Computed values

Compound; Space group; System; experiment; Theory; Remark; Surface formation energy [J/m2]
bcc chromium(110) surface; -; t_film = 22.1 Å; Cr (bcc, Im-3m): mean surface energy 2.2 J/m²; GGA-PBE; doubtful; 3.25
δ′-LiAl3(111) surface; Pm-3m; t_film = 9.3 Å; -; GGA-PBEsol; -; 0.89
TiTaNbC3(010) surface; Imm2; t_film = 6.7 Å; -; GGA-PBE; -; 1.50
GaInAlN3(100) surface; C2/m; t_film = 15.0 Å; -; r²SCAN; doubtful: it includes the strain energy of another functional's geometry; 2.32
Ta2NbN3(10-10) surface; P-62m; t_film = 9.0 Å; -; GGA-PBEsol; -; 3.56
WMoGeSi3(010) surface; Amm2; t_film = 9.1 Å; -; SevenNet-l3i5 (machine-learned potential); -; 1.51
MoSiC2(11-20) surface; P6_3mc; t_film = 4.7 Å; -; PET-OMAD-S (machine-learned potential); -; 1.95
PdRu3(111) surface; Pm-3m; t_film = 17.5 Å; -; MACE-MPA-0 (machine-learned potential); -; 1.92
MgCd3S4(010) surface; P2_1/m; t_film = 5.7 Å; -; GGA-PBEsol; -; 0.89
ZrTiSi2; Pmn21; (100) surface, 9.2 Å film; -; PET-OMAD-S (machine-learned potential); -; 2.03
In2AlP2As(11-20) surface; P3m1; t_film = 4.2 Å; -; RPBE; doubtful: it includes the strain energy of another functional's geometry; 0.39
beta-nickel monoaluminide(110) surface; -; t_film = 10.2 Å; -; SevenNet-l3i5 (machine-learned potential); -; 1.50